DFT results

Mg3Y3Au2Cu [P31m], neutral Au vacancy, 27-atom cell by r²SCAN → mean radial displacement of the defect's first coordination shell (positive outward) 0.031 Å, maximum atomic displacement in the host lattice 0.057 Å
In₅GaAs₃Sb₃ [#8], neutral arsenic-site vacancy (site 1 of 3), 36-atom host supercell by GGA-PBEsol → mean radial displacement of the defect's first coordination shell (positive outward) -0.311 Å, maximum atomic displacement in the host lattice 0.938 Å
Hf₂Co₂Pt₂ZnAl [#115], neutral hafnium-on-platinum antisite, 32-atom host supercell by GGA-PBEsol → mean radial displacement of the defect's first coordination shell (positive outward) 0.029 Å, maximum atomic displacement in the host lattice 0.306 Å
YAuSi [#187], neutral silicon-site vacancy, 36-atom host supercell by r²SCAN → mean radial displacement of the defect's first coordination shell (positive outward) 0.010 Å, maximum atomic displacement in the host lattice 0.093 Å
La₂MnAu₃Ge₄ [#115], neutral gold-on-germanium antisite (site 2 of 3), 30-atom host supercell by r²SCAN → mean radial displacement of the defect's first coordination shell (positive outward) 0.162 Å, maximum atomic displacement in the host lattice 0.169 Å
ordered WSnS₃.₅Se₀.₅ [#8], neutral sulfur-site vacancy (site 2 of 5), 36-atom host supercell by r²SCAN → mean radial displacement of the defect's first coordination shell (positive outward) 0.234 Å, maximum atomic displacement in the host lattice 0.367 Å
beta-manganese dioxide, neutral oxygen-site vacancy, 24-atom host supercell by GGA-PBEsol → mean radial displacement of the defect's first coordination shell (positive outward) 0.084 Å, maximum atomic displacement in the host lattice 0.145 Å
Sc₂Ta₃C₄ [#12], neutral scandium-site vacancy, 27-atom host supercell by r²SCAN → mean radial displacement of the defect's first coordination shell (positive outward) 0.061 Å, maximum atomic displacement in the host lattice 0.090 Å